First-principles data

interstitial O near the interface of amorphous HfO2 on amorphous InGa3Zn2O8 (0.3 Å into the amorphous InGa3Zn2O8 from interface 1, bonded to 1 O + 2 Zn at charge +1, bonded to 2 Hf + 2 Zn at charge -2) was studied in DFT-HSE06 (remark: one site in one model; shallow levels aren't counted; includes a wider rearrangement of the stack), where its equilibrium trap charge state with EF at Ev of a-InGa3Zn2O8 equals 1 e and its equilibrium charge state at EF = EC in a-InGa3Zn2O8 equals -2 e.

near-interfacial O_i defect in an a-Al2O3/a-InGa3Zn2O8 stack (0.8 Å past interface 1 into the amorphous InGa3Zn2O8, for q = +1 bound to 1 O + 1 Zn, for q = -2 bound to 1 Al + 1 Ga + 1 Zn) was studied in DFT-HSE06 (remark: one site in one model; shallow levels aren't counted; includes a wider rearrangement of the stack; the defect moves or rebonds away from this site; its depth differs with its charge), where its equilibrium trap charge state with EF at Ev of a-InGa3Zn2O8 equals 1 e and its equilibrium charge state at EF = EC in a-InGa3Zn2O8 equals -2 e.